Computed values

## amorphous InGaZnO4 (cooled at 3 K/ps), O atom (bonded to 1 In, 1 Ga and 2 Zn at 1.83 to 2.13 Å), defect-free, quenched sample 5
r2SCAN with semicore states results
remark: such values missed their lab check; a learned potential made the glass; the sign means little, as η is near 1
¹⁷O C_Q: 2.46 MHz